HSE predicts that a neutral O interstitial in Hf5C4N (space group C2/m) (30-atom cell, from the pure elements) (remark: doubtful: it includes the strain energy of another functional's geometry) has a defect formation energy of 1.47 eV.

AM05 gives a neutral tin-on-tellurium antisite (Sn<sub>Te</sub>) (3-fold site) in SnGe<sub>4</sub>Se<sub>3</sub>Te<sub>2</sub> (space group Cm) (pure-element reservoirs, 30-atom supercell) (remark: doubtful: it includes the strain energy of another functional's geometry) a defect formation energy of 1.33 eV.

HSE predicts that a neutral tantalum vacancy defect (Vac<sub>Ta</sub>) in TaAl (space group P6<sub>3</sub>/mmc) (36-site supercell, μ_Ta at the Ta-rich limit) (remark: doubtful: it includes the strain energy of another functional's geometry) has a defect formation energy of 3.88 eV.

HSE gives a neutral Sc-on-Pd antisite (site 3 of 5) in ScPd14Ag (space group P4/mmm) (32-atom cell, from the pure elements) (remark: doubtful: it includes the strain energy of another functional's geometry) a defect formation energy of -4.18 eV.

GGA-PBEsol gives a neutral C interstitial in Nb5WC3 (space group P3m1) (36-atom cell, from the pure elements) a defect formation energy of -1.18 eV.

r²SCAN+SOC predicts that a neutral mercury self-interstitial (Hg<sub>i</sub>) in Fr<sub>2</sub>HgF<sub>6</sub> (space group Fm-3m) (pure-element reservoirs, 36-atom supercell) has a defect formation energy of -5.66 eV.

r²SCAN predicts that a neutral cadmium self-interstitial (Cd<sub>i</sub>) in CdHg<sub>2</sub>SeTe<sub>2</sub> (space group Cm) (pure-element reservoirs, 36-atom supercell) (remark: doubtful) has a defect formation energy of 1.30 eV.

rSCAN gives a neutral nickel vacancy defect (Vac<sub>Ni</sub>) in NiPS (space group Pca2<sub>1</sub>) (pure-element reservoirs, 24-atom supercell) (remark: doubtful: it includes the strain energy of another functional's geometry) a defect formation energy of 2.34 eV.